First-principles data

Formula & System & Functional & Remark & Result \\
\hline
InGaZnO₄ in a low-density amorphous state at 4.75 g/cm³ & O atom (bonded to 2 Ga and 1 Zn; 2.89 Å from the defect) at an O vacancy holding one H (charge +1; as H on metal; the missing O was bonded to 1 In, 2 Ga and 1 Zn; nearest metals Ga at 1.9 Å, Ga at 2.2 Å, In at 2.3 Å, Zn at 2.5 Å and Ga at 3.0 Å) & r²SCAN & not checked against measurements; a learned potential made the glass; without the cell's charged background, about 0.2 eV higher per unit of positive charge; with the core hole its sign may differ & initial-state O 1s core-level shift (CLS) from the mean O binding energy in the defect-free film 0.33 eV; initial-state O 1s core-level binding energy shift relative to the same atom in the defect-free structure 0.02 eV \\
amorphous In-Ga-Zn oxide (In:Ga:Zn = 5:1:3) & O atom (neighbours Zn at 1.99 Å (which has 4 O), In at 2.13 Å (6 O), In at 2.21 Å (5 O), In at 2.31 Å (6 O)), defect-free, quenched sample 2 & r²SCAN & not checked against measurements; a learned potential made the glass & initial-state O 1s core-level shift (CLS) from the mean O binding energy in the defect-free film -0.12 eV \\
amorphous indium gallium zinc oxide with an atomic ratio of In:Ga:Zn = 4:1:1 & O atom (bonded to 3 In and 1 Zn; 3.57 Å from the defect) at interstitial H (charge +1; as a hydroxyl; nearest metals In at 2.7 Å, Ga at 2.7 Å, In at 2.7 Å, In at 2.8 Å and In at 2.9 Å) & r²SCAN & not checked against measurements; a learned potential made the glass; without the cell's charged background, about 0.2 eV higher per unit of positive charge; with the core hole its sign may differ & initial-state O 1s core-level shift (CLS) from the mean O binding energy in the defect-free film 0.15 eV; initial-state O 1s core-level binding energy shift relative to the same atom in the defect-free structure 0.13 eV \\
amorphous indium gallium zinc oxide with an atomic ratio of In:Ga:Zn = 4:2:3 & O atom (bonded to 2 In, 1 Ga and 1 Zn; 3.50 Å from the defect) at an O vacancy holding one H (charge -1; as H on metal; the missing O was bonded to 1 In, 1 Ga and 1 Zn; nearest metals Zn at 1.8 Å, In at 1.8 Å, In at 2.8 Å, In at 2.9 Å and Ga at 3.1 Å) & r²SCAN & not checked against measurements; a learned potential made the glass; metals trap two of the electrons, and in HSE06 such forms are almost never as stable as charge +1; without the cell's charged background, about 0.2 eV higher per unit of positive charge; with the core hole its sign may differ & initial-state O 1s core-level shift (CLS) from the mean O binding energy in the defect-free film -0.14 eV; initial-state O 1s core-level binding energy shift relative to the same atom in the defect-free structure -0.06 eV \\
amorphous In-Ga-O with In:Ga = 3:1 & O atom (bonded to 3 In and 1 Ga; 2.73 Å from the defect) at an O vacancy holding one H (charge -1; as H on metal; the missing O was bonded to 3 In and 1 Ga; nearest metals In at 2.1 Å, Ga at 2.2 Å, In at 2.5 Å, In at 2.7 Å and In at 3.7 Å) & r²SCAN & not checked against measurements; a learned potential made the glass; it may ionize in a larger cell; metals trap two of the electrons, and in HSE06 such forms are almost never as stable as charge +1; without the cell's charged background, about 0.2 eV higher per unit of positive charge; with the core hole its sign may differ & initial-state O 1s core-level shift (CLS) from the mean O binding energy in the defect-free film -0.17 eV; initial-state O 1s core-level binding energy shift relative to the same atom in the defect-free structure -0.45 eV \\
amorphous In-Zn oxide (In:Zn = 1:1) & O atom (bonded to 2 In and 1 Zn; 3.25 Å from the defect) at an O vacancy (charge 0; the missing O was bonded to 2 In and 1 Zn; nearest metals In at 1.7 Å, Zn at 2.0 Å, In at 2.2 Å, In at 3.1 Å and Zn at 3.8 Å) & r²SCAN & not checked against measurements; a learned potential made the glass; with the core hole its sign may differ & initial-state O 1s core-level shift (CLS) from the mean O binding energy in the defect-free film -0.06 eV; initial-state O 1s core-level binding energy shift relative to the same atom in the defect-free structure -0.20 eV \\
amorphous In-Ga-Zn oxide (In:Ga:Zn = 1:3:2) & O atom (bonded to 2 Ga and 1 Zn; to 1 Ga and 2 Zn without the defect; 2.62 Å from the defect) at an O vacancy holding one H (charge -1; as H on metal; the missing O was bonded to 1 In, 1 Ga and 1 Zn; nearest metals Zn at 1.5 Å, Ga at 1.6 Å, In at 2.4 Å, Ga at 3.1 Å and Zn at 3.3 Å) & r²SCAN & not checked against measurements; a learned potential made the glass; the structure isn't a minimum in HSE06; metals trap two of the electrons, and in HSE06 such forms are almost never as stable as charge +1; without the cell's charged background, about 0.2 eV higher per unit of positive charge; with the core hole its sign may differ & initial-state O 1s core-level shift (CLS) from the mean O binding energy in the defect-free film -0.03 eV; initial-state O 1s core-level binding energy shift relative to the same atom in the defect-free structure -0.32 eV \\
amorphous indium gallium zinc oxide with an atomic ratio of In:Ga:Zn = 3:1:1 & O atom (bonded to 2 In and 2 Zn; 3.94 Å from the defect) at interstitial H (charge -1; as H on metal; nearest metals Zn at 1.7 Å, In at 1.9 Å, Zn at 2.5 Å, Ga at 3.0 Å and In at 3.1 Å) & r²SCAN & not checked against measurements; a learned potential made the glass; usually not the lowest form at this charge; without the cell's charged background, about 0.2 eV higher per unit of positive charge; with the core hole its sign may differ & initial-state O 1s core-level shift (CLS) from the mean O binding energy in the defect-free film -0.07 eV; initial-state O 1s core-level binding energy shift relative to the same atom in the defect-free structure -0.07 eV \\
amorphous indium gallium zinc oxide with an atomic ratio of In:Ga:Zn = 5:1:6 & O atom (bonded to 2 In and 2 Zn; 3.59 Å from the defect) at an O vacancy holding two H (charge 0; as two H on metals; the missing O was bonded to 2 In and 1 Ga; nearest metals Ga at 1.8 Å, In at 2.1 Å, Zn at 3.0 Å, In at 3.2 Å and Zn at 3.4 Å) & r²SCAN & not checked against measurements; a learned potential made the glass; includes a lasting rearrangement of the glass; with the core hole its sign may differ & initial-state O 1s core-level shift (CLS) from the mean O binding energy in the defect-free film -0.21 eV; initial-state O 1s core-level binding energy shift relative to the same atom in the defect-free structure -0.16 eV \\